DFT results

At the GGA-PBEsol level, Sc2AgC (space group R-3m) shows a DOS near E_F (about ±0.2 eV) of 0.918 states/eV per atom, an average Fermi velocity of 2.770 10⁵ m/s, a Voigt–Reuss–Hill shear modulus of 40.76 GPa, a Young's modulus (Voigt–Reuss–Hill average) of 106.8 GPa, a stiffness matrix element C11 of 168.3 GPa and a stiffness matrix element C12 of 50.01 GPa.

At the PET-OMAD-S (machine-learned potential) level, tetragonal SrZrO₂S (space group P4mm, no. 99) shows a stiffness matrix element C44 of 32.88 GPa, an isotropic Poisson ratio (VRH) of 0.298, a v_L (polycrystal) of 5.755 km s⁻¹, a transverse sound velocity v_t of the polycrystalline aggregate of 3.085 km s⁻¹ and a Debye temperature from elastic wave velocities of 391.4 K.

According to MACE-MPA-0 (machine-learned potential), monoclinic Rb₂GaScO₄ (space group P2/m, no. 10) has a lowest q = 0 optical phonon frequency ν_opt (minus sign if imaginary) of 76.21 1/cm.

According to GGA-PBEsol, Ti2CoAl8 (space group P4/mmm) has a lowest q = 0 optical phonon frequency ν_opt (minus sign if imaginary) of 138.7 1/cm, a phonon-limited basal-plane resistivity at 300 K of 14.81 μΩ-cm, a phonon-limited resistivity along the c axis at 300 K of 33.42 μΩ-cm, an electron-phonon coupling strength λ of 0.309 and a conduction-electron mean free path at 300 K of 9.982 nm.

According to r²SCAN, tetragonal MgZrZn (space group P4/nmm, no. 129) has a DOS near E_F (about ±0.2 eV) of 0.540 states/eV per atom, a ħω_p (directional average) of 4.279 eV, a basal-plane Drude plasma energy ħω_p of 4.870 eV, an ω_p ∥ c of 2.737 eV, a ρ_0λ averaged over transport directions of 14.93 10⁻¹⁶ Ω m² and a bulk resistivity × MFP, basal plane of 11.66 10⁻¹⁶ Ω m².

According to LAK, tetragonal MgTaAu₂ (space group P4/mmm, no. 123) has a DOS near E_F (about ±0.2 eV) of 0.563 states/eV per atom and an average Fermi velocity of 6.672 10⁵ m/s.

According to PET-MAD-S 1.6 (machine-learned potential), cubic Sr₂TlTaO₆ (space group Fm3̄m, no. 225) has a bulk modulus K of 148 GPa.

According to GGA-PBEsol, tetragonal Al₄CN₂O (space group I4̄2m, no. 121) (at 6 GPa) has a theoretical E_gap of 1.8 eV.

According to LDA, hexagonal Os₂B₃ (space group P6₃/mmc, no. 194) has a DOS near E_F (about ±0.2 eV) of 0.182 states/eV per atom.

At the PET-OMAD-S (machine-learned potential) level, rhombohedral Pb₄SSe₂Te (space group R3m, no. 160) (at 3 GPa) shows a V/N of 27 Å3/atom.

At the r²SCAN level, K2MgGeCl6 (space group R-3) shows a hole effective mass (harmonic mean over directions) of 2.332 m₀.

According to WC, Heusler MgNi₂Sb (remark: doubtful: the pseudopotential, basis or grid may have caused an error; without LO-TO splitting) has a highest phonon wavenumber at q = 0 (without LO–TO splitting) of 305 1/cm.